{"compound": "phosphorus at the Σ13 (510)[001] symmetric tilt boundary of face-centered cubic Cu", "system": "A = 0.98 nm² per solute", "method": "DFT-r2SCAN", "remark": "not checked against measurements", "free-surface segregation energy from a substitutional site in bulk Cu (negative if bound) (solute left where the cleavage finds it) [eV]": -1.59}